Computed values

monoclinic ZrO2 in P21/c, Al on Zr's site next to a vacancy of O, charge -1, on the O site with 4 Zr at 2.15 to 2.27 Å, atom: Al with 5 O at 1.85 to 2.01 Å, part of the defect by HSE06 ΔSCF on r²SCAN geometries (remark: such values missed their lab check, which had only other elements) => Al 2p XPS chemical shift vs. Al on the Zr site (q = -1) -0.25 eV
bixbyite yttrium(III) oxide, point defect Au_i by r2SCAN (remark: the guest may have taken a host atom's site) => net atomic charge of Au from Bader analysis, defect charge state -1 -0.72 e
gas-phase dissociation Si(OMe)2(OEt) → Si(OMe)2 + OEt by r²SCAN-D4//ωB97X-D3(BJ) (remark: not checked against measurements; a structure keeps a stray imaginary mode) => BDE at 0 K 2.86 eV
trigonal yttrium oxide fluoride, point defect P_Y, growth conditions chosen to minimise the dopant's formation energy, chemical potentials of 0 eV (P) and -3.99 eV (Y) referenced to the elements by r²SCAN with HSE06 band edges (remark: not checked against measurements) => formation energy in the +2 charge state with the Fermi level at the valence band maximum -4.88 eV, formation energy in the 0 charge state with the Fermi level at the valence band maximum 3.24 eV, formation energy (EF = Eg/2) 1.76 eV
B2 rhodium aluminide in Pm-3m by LAK (remark: not checked against measurements) => specific Sharvin conductance, (001) plane 0.453 ×10¹⁵ S/m², specific Sharvin conductance, (110) plane 0.399 ×10¹⁵ S/m², specific Sharvin conductance, (111) plane 0.405 ×10¹⁵ S/m², orientation-averaged ballistic conductance per unit area 0.418 ×10¹⁵ S/m²
gaseous Mn(iPr-amd), name: (N,N'-diisopropylacetamidinato)manganese by ωB97M-V//ωB97X-D3(BJ) => manganese 4s content of the orbital containing the added electron in the relaxed negative ion 68 %, manganese 3d content of the orbital containing the added electron in the relaxed negative ion 7 %, weight of the relaxed anion's excess-electron orbital outside the span of the occupied free-atom shells 17 %, r_rms of the extra electron's orbital in the relaxed anion 2.6 Å
gaseous Co(NO), name: nitrosylcobalt by B2GP-PLYP-D3(BJ)//ωB97X-D3(BJ) (remark: not checked against measurements; not a one-electron transition, so may not be a spectrum's first strong band) => vertical photodetachment energy of the anion 1.54 eV
bare TiN(100), full inhibitor layer of methoxytrimethylsilane (bound by SiMe3(OMe) → SiC4H11O* + ½ H2), 1.78 nm² cell, 2.2 molecules per nm² by r²SCAN+rVV10 (remark: its electronic state is in doubt; this layer may not form) => largest opening diameter after removal of the most weakly bound molecule 6.6 Å, surface coverage θ from the molecules' van der Waals radii 0.83, diameter of the largest gap in the layer 2.3 Å, mean height of the topmost atoms of the molecules above the surface 5.3 Å
the product complex of the gas-phase reaction MoH2Cp2 + Si(OSiH3)3 → MoHCp2 + SiH(OSiH3)3, doublet; second reactant: a molecular model of an E′ centre, which is a threefold Si with an unpaired electron; surface modeled: silica by r²SCAN-D4//ωB97X-D3(BJ) (remark: not checked against measurements) => enthalpy minus the summed enthalpies of the isolated reactants, all at 298 K -132.1 kJ mol⁻¹
tetragonal CoTa2 in I4/mcm, geometry optimized at the r²SCAN level by r²SCAN + Boltzmann transport with a constant mean free path (remark: this method missed its lab check; the bands' parts of the mean Hall coefficient nearly cancel, so unequal scattering could change even its sign) => ordinary low-field Hall coefficient RH for B ∥ a at 295 K (negative for electrons) 1.75 ×10⁻¹⁰ m³/C, weak-field ordinary Hall constant at 295 K for a c-axis field (positive if hole-like) -2.22 ×10⁻¹⁰ m³/C, direction-averaged initial slope dρ_H/dB of the ordinary Hall resistivity at 295 K (negative if electron-like) 0.428 ×10⁻¹⁰ m³/C
amorphous Si3N4 with 4.3 NH2 and 4.3 NH per nm², reaction N-H* + RuCp2 → N-Ru(C5H5)* + CpH (RuCp2 = bis(cyclopentadienyl)ruthenium) at a full inhibitor layer of acetylacetone (enol) (bound by Hacac + NH2* → C5H7O2* + NH3; 3.4 per nm²), 1.16 nm² cell by r²SCAN+rVV10 (remark: not checked against measurements; from a constrained structure, not a true saddle; its edge-sharing tetrahedra may be unusually reactive; one patch of a glass that a learned potential made; the slab has a lower form) => energy of the transition state with respect to the separated reactants 5.62 eV, activation energy Ea referenced to the adsorbed state 6.26 eV, shift of the transition-state energy by the inhibitor, inhibited less uninhibited surface, each at its best site 3.86 eV
the reaction Al(CH3)BrCl* → Al(CH3)Br* + Cl* on Al-terminated Al3Ta(110) by r²SCAN+rVV10//rev-vdW-DF2 (remark: the same calculation in rev-vdW-DF2 missed its lab check; no saddle was found on the path; the top lies below the separated reactants or products) => E_max(proposed path) − E(adsorbed reactant) 0.41 eV, E_max(proposed path) − E(gas-phase reactant) -1.77 eV
gaseous Ni(O)H, name: hydridooxonickel by ωB97M-V//ωB97X-D3(BJ) (remark: a ground state's spin is unsure) => electronic energy of the doublet relative to the quartet 0.15 eV
substitutional N on the O site in amorphous In-Ga-O (In:Ga = 1:1), on a threefold-coordinated O site with Ga (1.84, 1.86 Å) and In (2.08 Å) neighbors in the pristine host by DD-PBE0 (remark: a learned potential made the glass; not checked against measurements, and a related check on crystals missed; one site in one model) => energy change on filling the oxygen vacancy from ½N2 (charge 0 before and -1 after, Fermi level at the conduction band edge, negative if favourable) 0.10 eV, energy change on filling the oxygen vacancy from ½N2 (charge +2 before and -1 after, Fermi level at the conduction band edge, negative if favourable) 0.15 eV
splitting of an adsorbed CH species into atomic C and atomic H, both adsorbed on Ru(10-15) by harmonic transition-state theory on optB88-vdW//rev-vdW-DF2 (remark: the same calculation in rev-vdW-DF2 missed its lab check on barriers) => log10 of the forward rate coefficient in s⁻¹ at 200 °C 4.4, log10 of the forward rate coefficient in s⁻¹ at 300 °C 6.0, log10 of the forward rate coefficient in s⁻¹ at 400 °C 7.1, 300 °C reverse rate constant per site at unit coverages, log10(k/s⁻¹) 5.3
an isolated pair of neutral Mn and Kr atoms, lowest electronic state found, spin-unrestricted by scalar-relativistic LDA (remark: unlike r2SCAN's) => net number of unpaired electrons at 1.6 Å 3
α-cristobalite SiO2(101) with 4.9 single silanols per nm², etch step (*CH2)2(*O)SiF + HF(g) → (*CH2)2SiF2 + *OH (HF breaking the Si-O back bond; CH2 in place of two of the site's O neighbours), 1.63 nm² cell by transition-state theory on HSE06-D3(BJ)//r²SCAN+rVV10 with a ωB97M-V cluster correction (remark: r2SCAN+rVV10 missed its lab check on barriers) => log10(r/s⁻¹) for barrier crossing per vacant site from the gas at 1 Torr and 25 °C -18.6, log10(r/s⁻¹) for barrier crossing per vacant site from the gas at 1 Torr and 250 °C -9.6, log10(r/s⁻¹) for barrier crossing per vacant site from the gas at 1 Torr and 600 °C -4.8, base-10 logarithm of the first-order rate constant in s⁻¹ for reaction of the adsorbed reactant at 25 °C -18.4, base-10 logarithm of the first-order rate constant in s⁻¹ for reaction of the adsorbed reactant at 250 °C -5.3, base-10 logarithm of the first-order rate constant in s⁻¹ for reaction of the adsorbed reactant at 600 °C 1.7
clean Cu(111), recoil ejection of Cu from the surface, kick along the outward normal to the Cu atom, which has 9 Cu-Cu bonds to the surface and is outermost, 0.66 nm² cell at 0 K by r²SCAN molecular dynamics (remark: not checked against measurements; may be off, as the trajectory didn't conserve energy well) => outward E_kin of Cu after escape (estimate for 5.187 eV recoil) 0.17 eV
reaction Al(CH3CH(CH2)CH3)(Me-amd)* → Al(CH3CH(CH2)CH3)* + Me-amd* on Al-terminated RuAl(100), Me-amd: N,N'-dimethylacetamidinate by harmonic transition-state theory on rev-vdW-DF2 (remark: this method missed its lab check on barriers; a lower minimum than the products' lies just after the saddle) => 300 °C reverse rate constant per site at unit coverages, log10(k/s⁻¹) 10.3
P21/c-Hf0.5Zr0.5O2, in-plane lattice fixed to the polar phase's (111) plane at +2% biaxial strain, most stable orientation of this phase, one Hf16Zr16O64 special quasirandom structure by r2SCAN (remark: not checked against measurements) => energy difference from the polar Pca2_1 film, E − E_film(Pca2_1) -18.0 meV per formula unit
gas-phase reaction Fe(CO)4 → Fe(CO)3 + CO by ωB97M-V//PBE0-D3(BJ) (remark: this method missed its lab check; unsure, as CCSD(T) disagrees; a ground state's spin is unsure) => bond dissociation enthalpy (BDE) at 298 K 123.8 kJ mol⁻¹, reaction Gibbs free energy at 298 K and 1 bar 77 kJ mol⁻¹, reaction Gibbs free energy at 500 K and 1 bar 44 kJ mol⁻¹, reaction Gibbs free energy at 700 K and 1 bar 12 kJ mol⁻¹
TaCl5/cubic TaN(100) adsorption system (bare surface, distorted), molecular adsorption, coverage 0.65 nm⁻² by rev-vdW-DF2 (remark: the same calculation in r2SCAN+rVV10 missed its lab check; the thin slab distorts; the surface is metastable, as it has a lower form) => adsorption energy (negative if bound) -5.06 eV
gas-phase dissociative electron attachment e⁻ + TiCp → Ti⁻ + Cp by r²SCAN-D4//ωB97X-D3(BJ) (remark: not checked against measurements; a ground state's spin is unsure) => thermodynamic threshold energy at 0 K 3.24 eV
glassy Y2Si2O7, reaction Y-O + HF → Y-F + H-O of one molecule with one Y-O bond, one typical reaction site, bond length 2.19 Å, first shell of the attacked Y: 7 O, of the leaving O: 1 Si and 2 Y at 97° and 123° to the bond by r²SCAN+rVV10 (remark: a learned potential made the glass; other bonds change too; the molecule falls apart with no barrier; the attacked bond doesn't fully break) => zero-point vibrational energy correction to the reaction energy (isolated molecule and bare glass as reactants) 0.12 eV
gaseous Nb(NMe2)2⁻, anion of: bis(dimethylamido)niobium by ωB97M-V//ωB97X-D3(BJ) => ground-state multiplicity 3
aqueous cleavage of the Si-N bond of Si(NHSiH3)3-NH2 (a cluster model of silicon nitride) by water (helped by acetic acid), 3 extra explicit H2O, [etchant] = 1 M, associative pathway by ωB97M-V/C-PCM//B3LYP-D4 (remark: this method missed its lab check; the change with temperature is unreliable; ωB97M-V's Si-N barriers are far below those from measured etch rates) => log10 of the pseudo-first-order Eyring rate constant per bond in s⁻¹ at 80 °C and 1 mol/L etchant 3.9
L12 AlZr3, geometry optimized at the r²SCAN level by r²SCAN + Boltzmann transport with a constant mean free path (remark: this method missed its lab check; the mean Hall coefficient's sign depends on the scattering that is assumed) => weak-field ordinary Hall coefficient at 295 K 3.45 ×10⁻¹⁰ m³/C
the aqueous cleavage of the Si-O bond of Si(CH3)3-OSiH3 (a cluster model of a low-k organosilicate) by HF with H3O⁺, 3 further explicit waters, etchant at 1 mol/L, its parts already together, direct path with no adduct by ωB97M-V/SMD//B3LYP-D4 (remark: this method missed its lab check) => overall free-energy barrier ΔG‡ (25 °C, largest climb from the reactants or any earlier minimum) 79.5 kJ mol⁻¹, log10 of the per-bond transition state theory rate in s⁻¹ at 25 °C with 1 M preformed etchant complex -1.1
BH2OC(CF3)(CHC(CF3)(O))* → hfac* + BH2* on Rh(211), hfac: hexafluoroacetylacetonate by harmonic transition-state theory on RPBE//rev-vdW-DF2 => log10 of the forward rate coefficient in s⁻¹ at 200 °C 3.0, log10 of the forward rate coefficient in s⁻¹ at 300 °C 4.8, log10 of the forward rate coefficient in s⁻¹ at 400 °C 6.0, 300 °C reverse rate constant per site at unit coverages, log10(k/s⁻¹) 4.6, log10 of the reaction probability per incident gas molecule at 300 °C -7.7
SiCl3CH2CHCH2 adsorbed on CoSi2(110) exposing both Co and Si atoms by detailed balance with unit sticking on r²SCAN+rVV10//rev-vdW-DF2 (remark: the same calculation in rev-vdW-DF2 missed its lab check on binding energies) => desorption rate constant at 200 °C, log10(k/s⁻¹) 2.7, desorption rate constant at 300 °C, log10(k/s⁻¹) 5.6, desorption rate constant at 400 °C, log10(k/s⁻¹) 7.6
amorphous Si4O5N2, reaction Si-N + HF → Si-F + H-N of one molecule with one Si-N bond, at one 1.71 Å bond picked as typical, with the attacked Si bonded to 1 O and 3 N, and the leaving N to 3 Si at angles of 113° and 119° to the bond by PBE0-D3(BJ) on r²SCAN+rVV10 geometries (remark: barely checked against measurements; a learned potential made the glass; probably about 0.2 eV too low, to judge by coupled cluster on molecules; the attacked bond doesn't fully break) => barrier height ΔE‡ relative to the infinitely separated molecule and glass 1.16 eV, activation energy Ea from the lowest-energy pre-reaction state at the bond 1.58 eV
Al adatom on Al-terminated fluorite AuAl2(111), unreconstructed surface, lowest-energy termination by PBEsol (remark: not checked against measurements; this ideal face wouldn't be stable in equilibrium) => effective formation energy (stoichiometric bulk reference, 300 °C) 0.06 eV